Simulation summary

compound  space group  system  method  result
Cu5S4  I-42m, No. 121  neutral Cu vacancy defect (site 1 of 3), supercell of 36 atoms  DFT (r2SCAN)  DOS near E_F (about ±0.4 eV) 0.668 states/eV per atom
Hf2TiSi2  P4/mbm, No. 127  -  optB88-vdW  DOS near E_F (about ±0.4 eV) 0.799 states/eV per atom
MgLaSn  P63/mmc, No. 194  neutral C in an interstitial position, supercell of 36 atoms  DFT (PBEsol)  DOS near E_F (about ±0.4 eV) 0.499 states/eV per atom
Zr3N2  Immm, No. 71  -  hybrid DFT (HSE06)  DOS near E_F (about ±0.4 eV) 0.342 states/eV per atom
IrCu2Al3  P4/mmm, No. 123  -  r2SCAN+SOC  DOS near E_F (about ±0.4 eV) 0.300 states/eV per atom
Ga6Se3S2  C2/m  -  vdW-DF2  DOS near E_F (about ±0.4 eV) 0.331 states/eV per atom
ordered La4As2.5P0.5  I-4, No. 82  -  hybrid DFT (HSE06)  DOS near E_F (about ±0.4 eV) 0.747 states/eV per atom
ScHf2Al9  P4/mmm, No. 123  -  DFT (r2SCAN)  DOS near E_F (about ±0.4 eV) 0.352 states/eV per atom
La10Ge3As3  P-62m, No. 189  Pb replacing Ge, site fraction 1/6  hybrid DFT (HSE06)  DOS near E_F (about ±0.4 eV) 0.736 states/eV per atom
CaScS2  R-3m, No. 166  Cd replacing Ca, site fraction 1/7  DFT-LDA  DOS near E_F (about ±0.4 eV) 0.451 states/eV per atom
Mg3Ag2Al7  R-3m, No. 166  neutral Mg vacancy defect (20-fold site), supercell of 48 atoms  hybrid DFT (HSE06)  DOS near E_F (about ±0.4 eV) 0.302 states/eV per atom
RuRhNiAl3  P4mm, No. 99  Cd replacing Al (next to 6 Al, 4 Ni and 4 Ru), site fraction 1/12  vdW-DF3-opt2  DOS near E_F (about ±0.4 eV) 0.360 states/eV per atom
La2Cu2P3  P-1, No. 2  S replacing P (8-fold site), site fraction 1/12  DFT (PBEsol)  DOS near E_F (about ±0.4 eV) 0.296 states/eV per atom
Sc2IrInO8  Cmmm  neutral Sc vacancy, 24-atom cell  hybrid DFT (HSE06)  DOS near E_F (about ±0.4 eV) 0.237 states/eV per atom
Ti3MoRuCo  P4mm  V substituting for Mo, 1 in 4  DFT (r2SCAN)  DOS near E_F (about ±0.4 eV) 0.794 states/eV per atom
B2 CoFe  Pm-3m, No. 221  Au replacing Fe, site fraction 1/16  DFT (PBEsol)  DOS near E_F (about ±0.4 eV) 0.781 states/eV per atom; electron spin polarization in an energy window around E_F -59.63 %; total magnetization of the cell 68.76 μB; largest on-site spin moment 2.776 μB